Within LAK, H_O in a stack of (010)-oriented m-HfO2 between (001)-oriented TiN electrodes with an O excess of 3.7 nm⁻² (2.0 Å from the outermost electrode layer at interface 1, site with 2 Hf + 1 Ti nearest neighbours, areal density 9.4×10¹³ cm⁻²) (remark: one site in one model) is found to have a Bader electrons gained by the electrode from the defect of 0.54 and a Bader charge on H of -0.69 e.
Within PBEsol, C substituting for O in a stack of orthorhombic Hf0.5Zr0.5O2 sandwiched between TiN(111) electrodes (1.4 Å from the outermost electrode layer at interface 1, site with 3 Ti + 1 Zr nearest neighbours, areal density 6.3×10¹³ cm⁻²) (remark: one site in one model; the defect moves or rebonds away from this site) is found to have a Bader electrons gained by the electrode from the defect of -0.17 and a Bader charge on C of -1.89 e.
interstitial O in a stack of monoclinic ZrO2(010) between TiN(001) electrodes with 5.5 more O per nm² (2.5 Å from the electrode's outer plane at interface 1, 9.2×10¹³ per cm²) was studied in PBEsol (remark: one site in one model), where its Bader electrons gained by the electrode from the defect equals -0.86 and its Bader charge on O equals -1.07 e.